Relaxed structures from a DFT study of these cases:
- an O vacancy with added F near the interface of amorphous HfO2 on amorphous SiO2 (model 2)
- an O vacancy near the interface of amorphous HfO2 on amorphous SiO2 (model 2)

They can include metastable forms and reference structures, such as a clean host or a free molecule. Learned potentials proposed many of the starting structures, and made any amorphous part.

A periodic cell (Hf40O149Si35, charge +2), relaxed in r2SCAN:
224
Lattice="11 0 0 0 11 0 0 0 24.807" pbc="T T T"
O 3.13 1.698 0.035
Hf 7.71 1.763 0.302
O 7.265 8.103 0.442
O 4.966 9.431 0.44
O 2.428 9.899 0.456
Hf 1.414 0.733 0.663
O 0.785 7.62 0.677
O 8.713 3.341 1.031
Hf 6.7 4.568 1.008
O 5.361 6.188 1.114
Hf 8.702 9.274 1.222
O 4.628 3.834 1.445
Hf 10.555 4.17 1.446
Hf 4.538 1.851 1.637
O 0.289 2.191 1.649
Hf 3.42 5.525 1.613
O 8.268 0.185 1.696
Hf 5.415 8.061 1.797
O 3.392 7.741 1.952
O 6.558 2.137 2.055
O 1.588 4.464 2.144
Hf 1.555 8.671 2.119
O 0.66 10.64 2.228
O 9.934 8.492 2.479
O 2.752 1.248 2.608
O 7.429 5.249 2.647
O 5.091 0.247 2.889
O 6.819 9.2 2.856
O 10.283 5.462 2.969
Hf 7.064 0.344 3.31
Hf 0.681 1.347 3.532
O 1.173 7.24 3.618
O 3.278 5.645 3.661
O 5.438 7.14 3.921
Hf 1.28 5.147 3.991
Hf 10.116 7.265 3.997
O 2.306 9.609 4.141
Hf 3.63 0.159 4.302
O 10.994 3.143 4.377
Hf 7.2 5.475 4.532
O 7.559 1.711 4.721
O 10.222 0.7 4.808
O 8.252 7.25 4.816
O 7.899 10.097 4.907
O 5.512 4.372 4.978
Hf 6.491 8.557 4.98
O 1.994 1.276 5.065
O 4.474 1.86 5.068
O 10.722 8.828 5.28
O 4.982 9.948 5.277
O 8.119 4.018 5.428
Hf 4.271 5.961 5.39
O 10.959 5.918 5.472
Hf 9.451 2.527 5.649
O 2.434 4.495 5.632
Hf 6.194 2.65 5.941
Hf 1.676 8.892 5.89
Hf 9.46 10.296 6.105
Hf 2.924 2.698 6.208
O 6.282 6.562 6.158
O 3.055 7.426 6.22
O 2.837 10.325 6.86
O 6.395 8.842 7.021
O 6.022 0.873 7.068
O 8.894 0.974 7.154
O 10.066 3.662 7.246
O 4.549 3.109 7.269
Hf 0.063 5.475 7.347
O 0.344 10.111 7.461
Hf 4.925 10.173 7.488
O 8.977 8.805 7.56
O 4.407 5.651 7.689
Hf 7.489 7.232 7.727
O 0.966 7.453 7.748
O 1.866 2.114 7.797
O 7.192 3.161 7.765
O 9.314 6.224 8.005
O 1.843 4.963 8.23
Hf 2.974 6.799 8.325
Hf 1.802 0.171 8.568
Hf 7.293 1.192 8.668
Hf 10.583 8.63 8.716
O 3.93 8.59 8.797
Hf 5.311 4.092 8.852
Hf 8.745 4.193 8.925
O 7.021 5.386 8.912
O 3.696 0.453 9.06
O 6.261 10.436 9.058
Hf 1.498 3.38 9.486
O 10.716 4.569 9.507
O 7.092 7.869 9.517
O 5.873 2.272 9.72
O 8.881 2.32 9.729
O 0.563 1.504 9.804
O 3.484 3.405 10.024
O 1.571 9.526 9.994
O 10.073 10.031 10.18
O 2.833 6.724 10.409
O 10.709 7.458 10.413
O 5.124 5.257 10.545
O 7.812 0.23 10.739
Hf 9.943 0.893 10.83
Hf 4.402 1.329 10.821
Hf 3.437 8.676 10.812
Hf 6.471 9.357 10.754
O 8.718 5.22 10.915
Hf 6.813 6.306 10.986
O 4.633 10.293 11.184
O 1.39 4.435 11.279
Hf 10.65 5.633 11.296
O 5.232 7.845 11.284
Hf 3.39 4.971 11.66
O 2.681 1.582 11.814
O 7.858 8.01 11.83
Hf 0.234 9.026 11.784
O 0.382 0.304 12.217
Si 7.273 0.655 12.248
O 5.881 1.373 12.241
O 2.151 9.061 12.619
O 8.663 1.468 12.683
O 0.288 7.117 12.777
Si 1.61 1.157 12.93
O 4.629 3.976 12.893
O 6.495 5.83 12.855
O 7.133 10.128 12.854
O 9.708 9.421 12.983
Si 8.213 8.87 13.148
O 2.58 5.899 13.27
O 7.323 3.514 13.469
O 0.956 2.447 13.648
Si 6 4.492 13.582
O 0.061 4.889 13.648
Si 1.131 6.192 13.861
O 2.311 0.239 14.058
Si 8.242 2.367 14.054
Si 2.373 9.635 14.172
Si 0.099 3.484 14.525
O 7.875 8.182 14.536
O 3.798 9.088 14.639
O 9.607 2.878 14.7
O 7.336 1.221 14.757
O 5.866 4.694 15.184
O 1.173 9.219 15.177
O 1.158 6.69 15.395
O 6.027 10.073 15.632
O 8.261 5.85 15.702
Si 6.256 0.644 15.848
O 4.785 1.349 15.853
O 0.739 3.901 15.928
Si 8.457 7.466 15.87
Si 4.75 9.113 15.943
O 9.975 7.941 15.98
Si 0.567 8.032 16.123
Si 7.045 4.908 16.27
O 5.252 7.621 16.256
O 7.62 3.476 16.77
O 2.673 2.544 16.854
Si 4.124 1.974 17.225
O 7.637 7.914 17.197
O 3.917 9.629 17.217
O 6.92 0.991 17.279
Si 1.4 3.412 17.33
Si 6.191 7.221 17.525
O 6.394 5.631 17.552
O 0.889 8.237 17.691
Si 6.813 2.524 17.824
O 5.252 2.993 17.801
O 0.188 2.665 18.128
O 1.979 4.543 18.349
O 3.911 0.91 18.418
Si 3.637 10.35 18.642
O 5.512 7.652 18.878
Si 0.851 9.112 19.086
O 2.122 10.084 19.059
O 10.586 10.123 19.209
O 7.449 2.522 19.276
O 9.618 4.398 19.486
Si 10.617 3.104 19.595
O 4.573 9.835 19.85
Si 2.104 4.463 19.984
O 8.191 0.01 20.067
O 9.778 1.956 20.338
Si 5.199 8.412 20.251
Si 8.193 1.591 20.364
O 0.854 8.197 20.422
O 9.043 8.546 20.418
Si 9.487 10.082 20.398
O 0.924 3.459 20.488
O 3.538 3.907 20.478
O 7.849 6.289 20.463
O 1.87 5.898 20.635
Si 9.074 5.258 20.759
O 4.238 7.474 21.138
O 6.56 8.617 21.07
O 10.309 6.15 21.238
Si 7.908 7.746 21.193
Si 0.752 6.844 21.309
O 5.962 4.148 21.61
O 7.436 1.949 21.744
Si 4.374 4.003 21.859
O 10.045 10.458 21.871
O 8.567 4.281 21.952
Si 7.231 3.454 22.333
O 4.187 2.545 22.62
O 3.924 5.359 22.653
Si 4.309 6.955 22.672
O 8.251 7.612 22.778
O 1.01 7.029 22.889
O 3.88 10.793 23.212
O 5.799 7.028 23.274
Si 10.014 10.85 23.43
O 3.479 8.104 23.501
Si 4.227 1.318 23.657
O 0.417 0.541 23.837
O 8.832 0.894 23.799
O 6.931 3.29 23.928
Si 7.258 7.09 23.939
Si 3.694 9.517 24.269
Si 1.021 6.43 24.405
O 9.737 9.594 24.437
O 7.695 5.694 24.557
O 5.535 1.262 24.666
O 10.926 5.244 24.68
O 2.473 5.801 24.754

A periodic cell (Hf40O149Si35, charge +2), relaxed in HSE06:
224
Lattice="11 0 0 0 11 0 0 0 24.807" pbc="T T T"
O 3.127 1.683 0.05
Hf 7.707 1.744 0.298
O 7.26 8.108 0.457
O 4.946 9.416 0.454
O 2.414 9.887 0.461
Hf 1.411 0.725 0.682
O 0.781 7.602 0.692
O 8.716 3.314 1.031
Hf 6.694 4.544 1.036
O 5.358 6.168 1.158
Hf 8.739 9.267 1.168
O 4.622 3.816 1.471
Hf 10.552 4.154 1.46
Hf 4.537 1.834 1.644
Hf 3.414 5.506 1.64
O 8.243 0.142 1.688
O 0.285 2.175 1.673
Hf 5.399 8.051 1.812
O 6.559 2.115 2.039
O 3.385 7.731 1.975
Hf 1.551 8.658 2.13
O 1.579 4.452 2.163
O 0.649 10.623 2.235
O 9.896 8.476 2.481
O 2.743 1.224 2.616
O 7.421 5.19 2.684
O 5.086 0.266 2.925
O 6.744 9.191 2.906
O 10.281 5.45 2.98
Hf 7.06 0.315 3.32
Hf 0.66 1.327 3.552
O 1.148 7.239 3.627
O 3.253 5.641 3.683
Hf 1.258 5.143 4.003
O 5.43 7.099 3.953
Hf 10.092 7.258 4.004
O 2.287 9.605 4.162
Hf 3.616 0.153 4.32
O 10.96 3.115 4.385
Hf 7.169 5.457 4.558
O 7.528 1.686 4.733
O 10.2 0.682 4.83
O 8.227 7.226 4.816
O 7.885 10.072 4.918
O 5.48 4.358 5.009
Hf 6.467 8.539 4.997
O 1.979 1.269 5.076
O 4.447 1.847 5.1
O 10.701 8.816 5.294
O 4.951 9.927 5.307
Hf 4.248 5.944 5.415
O 8.065 3.982 5.463
O 10.937 5.91 5.479
O 2.408 4.479 5.639
Hf 9.42 2.505 5.66
Hf 1.654 8.883 5.904
Hf 6.17 2.632 5.965
Hf 9.434 10.277 6.127
Hf 2.904 2.689 6.226
O 6.264 6.552 6.188
O 3.02 7.408 6.242
O 2.814 10.31 6.888
O 6.385 8.835 7.041
O 5.995 0.861 7.098
O 8.86 0.957 7.162
O 4.527 3.1 7.286
O 10.042 3.642 7.253
Hf 0.027 5.456 7.351
O 0.324 10.104 7.474
Hf 4.907 10.156 7.512
O 8.977 8.777 7.586
O 4.371 5.635 7.708
O 1.848 2.101 7.817
O 7.153 3.147 7.802
Hf 7.466 7.223 7.756
O 0.929 7.433 7.769
O 9.26 6.166 7.996
O 1.805 4.949 8.238
Hf 2.938 6.781 8.341
Hf 1.781 0.165 8.582
Hf 7.259 1.185 8.696
Hf 10.584 8.638 8.746
O 3.9 8.571 8.812
Hf 5.278 4.075 8.877
Hf 8.71 4.185 8.935
O 6.982 5.374 8.942
O 3.663 0.43 9.098
O 6.237 10.424 9.086
Hf 1.465 3.372 9.5
O 10.684 4.557 9.513
O 7.088 7.858 9.55
O 5.835 2.256 9.748
O 8.856 2.301 9.74
O 0.543 1.496 9.826
O 1.535 9.499 10.002
O 3.446 3.393 10.052
O 10.053 10.027 10.209
O 2.81 6.713 10.424
O 10.677 7.452 10.431
O 5.092 5.237 10.569
O 7.79 0.219 10.769
Hf 9.918 0.889 10.849
Hf 3.414 8.662 10.819
Hf 6.453 9.344 10.782
Hf 4.376 1.304 10.853
O 8.692 5.208 10.921
Hf 6.78 6.293 11.005
O 4.613 10.271 11.21
O 1.356 4.432 11.285
Hf 10.621 5.624 11.301
O 5.209 7.831 11.286
Hf 3.361 4.955 11.678
Hf 0.205 9.013 11.806
O 2.662 1.553 11.855
O 7.817 7.992 11.869
O 0.355 0.285 12.234
Si 7.253 0.642 12.278
O 5.86 1.35 12.263
O 2.122 9.048 12.64
O 8.637 1.462 12.704
O 0.26 7.089 12.788
O 4.599 3.966 12.919
O 6.47 5.805 12.87
O 7.118 10.114 12.876
Si 1.578 1.133 12.955
O 9.682 9.394 13.004
Si 8.189 8.853 13.177
O 2.546 5.877 13.288
O 7.288 3.495 13.502
Si 5.969 4.478 13.604
O 0.916 2.423 13.662
O 0.035 4.863 13.667
Si 1.098 6.166 13.875
O 2.262 0.216 14.091
Si 8.213 2.354 14.077
Si 2.337 9.615 14.194
Si 0.072 3.462 14.544
O 7.864 8.177 14.571
O 9.579 2.863 14.723
O 3.762 9.08 14.669
O 7.308 1.201 14.767
O 5.837 4.691 15.202
O 1.138 9.187 15.192
O 1.116 6.666 15.406
O 5.992 10.066 15.65
O 8.226 5.844 15.732
Si 6.232 0.632 15.864
O 4.766 1.34 15.881
O 0.727 3.871 15.94
Si 8.43 7.455 15.906
O 9.947 7.919 16.034
Si 4.719 9.106 15.966
Si 0.54 8.005 16.146
Si 7.009 4.902 16.29
O 5.22 7.616 16.276
O 7.586 3.471 16.786
O 2.658 2.526 16.884
O 7.601 7.902 17.223
O 3.899 9.62 17.245
O 6.907 0.982 17.287
Si 4.106 1.955 17.254
Si 1.385 3.397 17.345
Si 6.156 7.211 17.543
O 6.353 5.622 17.567
O 0.886 8.211 17.706
Si 6.794 2.51 17.838
O 5.234 2.97 17.832
O 0.171 2.659 18.143
O 3.89 0.892 18.444
O 1.964 4.528 18.362
Si 3.617 10.334 18.67
O 5.48 7.64 18.896
Si 0.84 9.083 19.099
O 2.106 10.059 19.082
O 10.572 10.088 19.208
O 7.442 2.502 19.283
O 9.614 4.396 19.508
Si 10.608 3.099 19.608
O 4.553 9.819 19.875
Si 2.091 4.448 19.995
O 8.194 0.002 20.085
O 9.768 1.952 20.345
Si 5.184 8.397 20.27
Si 8.188 1.582 20.373
O 0.84 8.173 20.436
Si 9.492 10.079 20.413
O 0.916 3.443 20.498
O 3.523 3.894 20.493
O 7.851 6.29 20.478
O 9.04 8.55 20.476
O 1.853 5.881 20.643
Si 9.067 5.254 20.778
O 6.547 8.601 21.079
O 4.233 7.458 21.16
Si 7.897 7.739 21.219
O 10.3 6.138 21.268
Si 0.743 6.825 21.328
O 5.943 4.125 21.626
O 7.434 1.942 21.752
Si 4.357 3.988 21.872
O 10.084 10.484 21.862
O 8.546 4.276 21.961
Si 7.219 3.443 22.342
O 4.164 2.532 22.631
O 3.915 5.345 22.664
Si 4.296 6.941 22.692
O 8.22 7.594 22.803
O 1.013 7.001 22.905
O 3.867 10.781 23.224
O 5.776 7.011 23.312
Si 10.038 10.857 23.422
O 3.469 8.097 23.508
Si 4.215 1.306 23.665
O 0.417 0.576 23.849
O 8.821 0.849 23.806
O 6.932 3.279 23.938
Si 7.236 7.075 23.968
Si 3.68 9.507 24.279
Si 1.024 6.412 24.424
O 9.798 9.577 24.408
O 7.68 5.69 24.596
O 5.524 1.254 24.666
O 10.934 5.224 24.697
O 2.476 5.792 24.778

A periodic cell (Hf40O149Si35, charge +1, net moment 1 μB), relaxed in HSE06:
224
Lattice="11 0 0 0 11 0 0 0 24.807" pbc="T T T"
O 3.129 1.671 0.007
Hf 7.726 1.769 0.286
O 4.956 9.394 0.44
O 2.429 9.89 0.444
O 7.243 8.054 0.474
Hf 1.415 0.728 0.667
O 0.767 7.651 0.69
O 8.732 3.327 1.026
Hf 6.662 4.511 1.079
O 5.342 6.162 1.169
Hf 8.644 9.275 1.243
O 4.564 3.834 1.439
Hf 10.546 4.194 1.462
Hf 4.532 1.857 1.605
O 0.301 2.208 1.641
Hf 3.386 5.535 1.63
O 8.23 0.207 1.693
Hf 5.407 8.041 1.822
O 6.541 2.246 1.984
O 3.383 7.748 1.959
Hf 1.56 8.688 2.137
O 1.565 4.489 2.158
O 0.667 10.655 2.229
O 9.887 8.513 2.486
O 2.756 1.25 2.582
O 7.407 5.23 2.683
O 6.806 9.226 2.849
O 5.116 0.327 2.902
O 10.268 5.482 2.986
Hf 7.074 0.368 3.336
Hf 0.674 1.384 3.527
O 1.15 7.261 3.601
O 3.256 5.665 3.671
O 5.43 7.176 3.926
Hf 1.258 5.166 4.012
Hf 10.105 7.298 4.01
O 2.299 9.638 4.149
Hf 3.62 0.195 4.294
O 0.004 3.184 4.376
Hf 7.176 5.516 4.559
O 7.553 1.769 4.697
O 10.196 0.76 4.767
O 8.237 7.285 4.805
O 7.881 10.139 4.905
O 1.992 1.319 5.043
O 5.497 4.413 5.007
Hf 6.464 8.599 5.002
O 4.463 1.876 5.096
O 10.709 8.876 5.269
O 4.963 9.986 5.254
O 8.083 4.051 5.445
Hf 4.252 5.989 5.405
O 10.961 5.962 5.487
Hf 9.432 2.584 5.647
O 2.43 4.516 5.637
Hf 1.661 8.932 5.92
Hf 6.184 2.671 5.972
Hf 9.464 10.364 6.1
Hf 2.917 2.721 6.228
O 6.27 6.64 6.156
O 3.051 7.466 6.209
O 2.799 10.362 6.867
O 6.332 8.903 7.041
O 6.054 0.898 7.059
O 8.925 1.075 7.111
O 9.989 3.789 7.241
O 4.548 3.142 7.274
Hf 0.063 5.541 7.378
O 8.889 8.934 7.507
O 0.314 10.086 7.471
Hf 4.865 10.239 7.51
O 4.399 5.684 7.665
O 0.993 7.511 7.728
O 1.838 2.147 7.79
O 7.167 3.235 7.796
Hf 7.467 7.341 7.75
O 9.414 6.498 8.07
O 1.828 5.008 8.231
Hf 2.979 6.843 8.323
Hf 1.725 0.17 8.632
Hf 7.288 1.222 8.714
Hf 10.47 8.546 8.665
Hf 5.334 4.144 8.839
O 3.944 8.61 8.784
O 7.056 5.506 8.88
O 3.636 0.513 9.034
Hf 8.739 4.231 8.962
O 6.069 10.578 9.119
Hf 1.496 3.391 9.48
O 10.716 4.597 9.491
O 7.162 8.034 9.526
O 5.869 2.336 9.723
O 0.517 1.526 9.766
O 8.847 2.41 9.771
O 3.489 3.476 9.984
O 1.733 9.594 10.065
O 10.262 9.966 10.131
O 8.047 0.076 10.336
O 2.899 6.738 10.391
O 10.806 7.442 10.385
O 5.174 5.308 10.526
Hf 9.849 0.851 10.791
Hf 4.425 1.317 10.771
Hf 3.515 8.689 10.827
Hf 6.568 9.57 10.785
O 8.733 5.301 10.894
Hf 6.827 6.441 10.967
O 4.622 10.316 11.221
O 1.418 4.48 11.256
Hf 10.688 5.648 11.297
O 5.344 7.933 11.271
Hf 3.432 5 11.604
Hf 0.316 9.047 11.72
O 2.698 1.611 11.762
O 7.941 8.045 11.825
O 5.94 1.255 12.13
O 0.389 0.339 12.187
O 8.642 1.389 12.639
O 2.19 9.043 12.644
O 0.356 7.129 12.744
O 4.667 3.981 12.832
O 6.527 5.877 12.837
O 7.258 10.141 12.84
Si 1.633 1.164 12.877
Si 7.11 0.77 13.039
O 9.811 9.419 12.972
Si 8.819 2.995 13.088
O 7.315 3.464 13.127
Si 8.327 8.872 13.137
O 2.709 5.991 13.225
Si 6.055 4.49 13.463
O 1.068 2.457 13.673
O 0.268 4.946 13.672
Si 1.266 6.276 13.822
O 2.347 0.243 14.001
Si 2.339 9.651 14.178
O 9.66 3.097 14.462
Si 0.23 3.536 14.501
O 7.98 8.176 14.523
O 6.942 1.044 14.599
O 3.704 9.041 14.734
O 6.034 4.524 15.077
O 1.103 9.301 15.176
O 1.272 6.788 15.356
O 8.313 5.799 15.672
O 5.94 9.902 15.764
Si 6.107 0.49 15.858
Si 8.485 7.413 15.857
O 4.622 1.137 15.961
O 0.76 3.856 15.971
Si 4.63 8.996 16.044
O 10.005 7.856 16.054
Si 0.589 8.067 16.114
Si 7.13 4.81 16.222
O 5.119 7.498 16.323
O 7.698 3.425 16.816
O 2.64 2.462 16.996
O 7.588 7.832 17.138
O 6.933 0.928 17.168
Si 4.087 1.865 17.319
O 3.815 9.527 17.322
Si 1.371 3.363 17.386
O 6.394 5.532 17.462
Si 6.168 7.112 17.502
O 0.934 8.275 17.68
Si 6.836 2.437 17.762
O 5.268 2.888 17.752
O 0.147 2.621 18.158
O 1.924 4.511 18.399
O 3.93 0.83 18.546
Si 3.602 10.274 18.74
O 5.573 7.534 18.901
Si 0.834 9.079 19.105
O 7.42 2.386 19.236
O 2.087 10.072 19.188
O 10.548 10.057 19.226
O 9.595 4.346 19.518
Si 10.582 3.047 19.625
O 4.556 9.7 19.897
Si 2.063 4.41 20.028
O 8.17 10.933 20.114
Si 5.214 8.287 20.264
Si 8.156 1.519 20.365
O 9.738 1.897 20.351
O 0.82 8.113 20.4
Si 9.476 10.024 20.438
O 0.89 3.394 20.519
O 3.504 3.859 20.499
O 7.846 6.237 20.495
O 9.041 8.49 20.494
O 1.839 5.831 20.706
Si 9.06 5.203 20.791
O 4.262 7.338 21.144
O 6.551 8.537 21.106
Si 7.902 7.681 21.247
O 10.292 6.085 21.282
Si 0.721 6.801 21.338
O 5.939 4.109 21.599
O 7.386 1.909 21.726
Si 4.358 3.952 21.867
O 10.063 10.423 21.888
O 8.544 4.219 21.967
Si 7.198 3.407 22.33
O 4.19 2.484 22.599
O 3.913 5.288 22.692
Si 4.303 6.886 22.699
O 8.226 7.532 22.828
O 0.972 7.046 22.906
O 3.884 10.748 23.201
O 5.78 6.955 23.32
Si 9.999 10.836 23.441
O 3.486 8.078 23.476
Si 4.231 1.268 23.646
O 8.835 0.904 23.766
O 0.404 0.51 23.855
O 6.907 3.26 23.92
Si 7.235 7.017 23.993
Si 3.692 9.482 24.266
Si 0.998 6.459 24.428
O 9.67 9.6 24.45
O 7.669 5.632 24.616
O 5.53 1.222 24.655
O 10.908 5.272 24.7
O 2.449 5.831 24.763

A periodic cell (Hf40O149Si35, charge -1, net moment 1 μB), relaxed in HSE06:
224
Lattice="11 0 0 0 11 0 0 0 24.807" pbc="T T T"
Hf 7.737 1.765 0.328
O 4.969 9.353 0.446
O 7.266 8.006 0.489
O 2.441 9.892 0.456
Hf 1.411 0.726 0.69
O 0.767 7.674 0.681
O 8.77 3.304 0.998
Hf 6.59 4.488 1.048
O 5.311 6.167 1.152
Hf 8.605 9.264 1.321
O 4.481 3.854 1.381
Hf 10.55 4.192 1.464
Hf 4.514 1.877 1.589
Hf 3.35 5.557 1.634
O 0.302 2.204 1.65
O 8.199 0.229 1.752
O 6.491 2.388 1.902
Hf 5.414 8.017 1.868
O 3.379 7.758 1.975
O 1.558 4.491 2.148
Hf 1.544 8.691 2.163
O 0.667 10.655 2.242
O 9.941 8.536 2.488
O 2.755 1.249 2.565
O 7.37 5.191 2.625
O 6.874 9.196 2.814
O 5.134 0.354 2.871
O 10.261 5.463 2.983
Hf 7.057 0.272 3.426
Hf 0.661 1.375 3.554
O 1.155 7.234 3.564
O 3.246 5.648 3.675
O 5.428 7.151 3.932
Hf 1.255 5.151 4.022
Hf 10.109 7.288 4.01
O 2.29 9.633 4.165
Hf 3.641 0.184 4.289
O 0.005 3.18 4.378
Hf 7.14 5.496 4.504
O 8.226 7.213 4.611
O 7.53 1.742 4.691
O 10.191 0.753 4.788
O 7.894 10.106 4.944
O 1.993 1.305 5.037
O 5.457 4.389 4.985
O 4.448 1.875 5.09
Hf 6.511 8.538 5.12
O 5.022 10.063 5.229
O 10.688 8.855 5.298
O 8.054 4.025 5.397
Hf 4.256 6 5.415
O 10.975 5.976 5.485
O 2.407 4.503 5.642
Hf 9.416 2.582 5.656
Hf 6.172 2.681 5.963
Hf 1.645 8.947 5.957
O 6.282 6.599 6.131
Hf 2.902 2.714 6.233
O 3.024 7.474 6.201
Hf 9.461 10.347 6.164
O 2.782 10.382 6.874
O 6.064 0.916 7.063
O 8.921 1.103 7.104
O 6.115 8.864 7.147
O 9.965 3.834 7.219
O 4.532 3.148 7.266
Hf 0.048 5.57 7.388
O 0.302 10.094 7.487
Hf 4.825 10.307 7.536
O 4.365 5.704 7.637
O 8.861 9.046 7.642
Hf 7.443 7.419 7.726
O 0.986 7.535 7.746
O 1.803 2.162 7.784
O 7.144 3.271 7.773
O 9.42 6.558 8.052
O 1.802 5.029 8.243
Hf 2.957 6.865 8.335
Hf 1.685 0.178 8.66
Hf 7.274 1.264 8.73
Hf 10.45 8.534 8.745
Hf 5.325 4.186 8.814
O 7.009 5.555 8.823
O 3.871 8.641 8.808
Hf 8.701 4.283 8.946
O 3.586 0.553 9.055
O 5.996 10.669 9.182
Hf 1.478 3.411 9.49
O 10.688 4.591 9.517
O 7.139 8.114 9.554
O 5.852 2.391 9.715
O 8.823 2.442 9.722
O 0.512 1.539 9.771
O 3.476 3.508 9.968
O 1.686 9.59 10.076
O 10.238 9.969 10.192
O 8.052 0.106 10.31
O 2.891 6.742 10.398
O 10.741 7.409 10.44
O 5.16 5.356 10.495
Hf 9.837 0.901 10.809
Hf 4.427 1.341 10.773
O 8.655 5.398 10.773
Hf 3.49 8.702 10.836
Hf 6.545 9.634 10.828
Hf 6.816 6.5 10.921
O 1.422 4.475 11.272
O 5.319 7.984 11.293
O 4.556 10.348 11.265
Hf 10.607 5.495 11.402
Hf 3.446 5.004 11.595
Hf 0.278 8.994 11.732
O 2.705 1.655 11.781
O 7.902 8.102 11.862
O 5.999 1.244 12.063
O 0.398 0.356 12.197
O 8.72 1.46 12.585
O 2.158 8.998 12.656
O 4.728 3.96 12.763
O 6.553 5.885 12.797
O 0.346 7.059 12.761
Si 1.639 1.172 12.886
Si 9.009 3.185 12.876
O 7.327 10.233 12.864
Si 7.202 0.894 13.003
O 7.399 3.454 13.004
O 9.84 9.382 13.047
O 2.758 5.998 13.236
Si 8.324 8.92 13.162
Si 6.146 4.451 13.364
O 0.36 4.913 13.747
O 1.12 2.421 13.775
Si 1.308 6.257 13.828
O 2.389 0.223 13.972
Si 2.339 9.64 14.16
O 9.652 3.103 14.417
Si 0.212 3.494 14.538
O 6.933 1.134 14.563
O 7.962 8.219 14.555
O 3.707 9.025 14.713
O 6.113 4.462 14.993
O 1.12 9.322 15.199
O 1.313 6.806 15.361
O 8.339 5.812 15.651
O 5.944 9.941 15.708
Si 6.121 0.531 15.8
Si 8.497 7.425 15.85
O 4.632 1.164 15.959
O 0.706 3.804 16.039
Si 4.652 9.016 16.001
O 10.019 7.86 16.056
Si 0.606 8.071 16.106
Si 7.164 4.792 16.155
O 5.15 7.523 16.29
O 7.739 3.437 16.818
O 2.677 2.486 17.037
O 6.955 0.93 17.124
O 7.605 7.812 17.155
Si 4.121 1.87 17.33
O 3.84 9.535 17.291
Si 1.369 3.332 17.422
O 6.379 5.511 17.375
Si 6.175 7.09 17.467
Si 6.883 2.429 17.74
O 0.941 8.271 17.681
O 5.312 2.876 17.776
O 0.198 2.536 18.229
O 1.891 4.495 18.442
O 3.956 0.818 18.547
Si 3.633 10.259 18.717
O 5.554 7.459 18.878
Si 0.858 9.065 19.107
O 7.492 2.346 19.204
O 2.123 10.046 19.184
O 10.581 10.051 19.262
O 9.634 4.295 19.534
Si 10.615 2.994 19.674
O 4.595 9.665 19.857
Si 2.066 4.389 20.064
O 8.192 10.896 20.117
Si 5.225 8.24 20.235
Si 8.177 1.483 20.365
O 9.761 1.856 20.406
O 0.842 8.085 20.391
O 3.519 3.851 20.509
O 7.871 6.195 20.485
O 9.066 8.453 20.486
Si 9.497 9.991 20.464
O 0.91 3.364 20.579
O 1.852 5.808 20.75
Si 9.081 5.159 20.794
O 4.262 7.329 21.14
O 6.574 8.49 21.054
Si 7.923 7.641 21.236
O 10.305 6.056 21.279
Si 0.725 6.789 21.349
O 5.957 4.092 21.593
O 7.367 1.879 21.696
Si 4.378 3.938 21.878
O 10.052 10.374 21.926
O 8.56 4.171 21.961
Si 7.205 3.369 22.33
O 4.203 2.464 22.593
O 3.943 5.28 22.699
Si 4.308 6.888 22.703
O 8.233 7.509 22.817
O 0.948 7.068 22.909
O 3.886 10.725 23.202
O 5.787 6.996 23.301
O 3.476 8.073 23.469
Si 9.964 10.82 23.478
Si 4.226 1.246 23.649
O 8.81 0.91 23.751
O 0.376 0.48 23.887
O 6.901 3.211 23.906
Si 7.238 7.001 23.993
Si 3.698 9.466 24.287
Si 0.982 6.475 24.434
O 9.596 9.608 24.491
O 7.624 5.58 24.553
O 5.511 1.193 24.662
O 10.89 5.292 24.699
O 2.433 5.842 24.744
O 3.109 1.669 24.789
